Within r²SCAN+rVV10, Fm-3m Ir(111) on P42/mnm Bi2MgO6(101) is found to have a minimum atom–atom distance between film and substrate of 1.92 Å and an interfacial dipole shift of -0.58 eV.
Within DFT (r2SCAN), P in place of Si at the interface of SiO2 on Si(001), graded model (1.69×10¹⁴ per cm²) (remark: energies inside the oxide are probably several eV too high; an idealized interface; this method failed its lab check) is found to have an energy for O-site substitution in the SiO₂ interior with respect to the main interfacial site of 1.31 eV.